Computed values

| compound | case | theory | remark | lowest bound-state energy found, referenced to the separated reactants [eV] | ΔE_reaction, most strongly bound state found to noninteracting products [eV] |
|---|---|---|---|---|---|
| amorphous AlOF | ligand transfer F* + Al(C2H5)3 → C2H5* + AlF(C2H5)2, which hands C2H5 to a top Al atom (originally bonded to 4 F and 2 O), 1.39 nm² cell | rev-vdW-DF2//r2SCAN+rVV10 | not checked against measurements; one site of one small amorphous model; the starting site has a lower form | -2.01 | 1.79 |